Calculated properties

[r²SCAN+rVV10//rev-vdW-DF2] reaction MoO2(CH3)Cl* + H* → MoO2Cl* + CH4* on the Mo(110) surface (remark: the same calculation in rev-vdW-DF2 missed its lab check; the saddle is only one stage's, and another may be higher; DFT didn't follow the whole path): transition-state energy relative to the separately adsorbed reactants = 1.14 eV
[RPBE//rev-vdW-DF2] reaction Rh(C2H4)2(acac)* + O* → Rh(CH3C(O)CHC(CH2)O)(C2H4)2* + OH* on Rh(211), acac: acetylacetonate: transition-state energy relative to the separately adsorbed reactants = 1.05 eV
[r²SCAN+rVV10//rev-vdW-DF2] the reaction H2* + O* → OH* + H* on Ru(0001) (remark: the same calculation in rev-vdW-DF2 missed its lab check): transition-state energy relative to the separately adsorbed reactants = 1.28 eV